First-principles data

Formula; Case; Theory; Remark; min. O-Zr bond distance [angstrom]; Longest O–Zr bond [angstrom]
bare m-ZrO2(001) surface; "surface O atom (bonded to 2 Zr; 0.2 Å below the surface's top heavy atom; one of 8 alike)"; r2SCAN+rVV10; the surface is metastable, as it has a lower form; 1.99; 2.10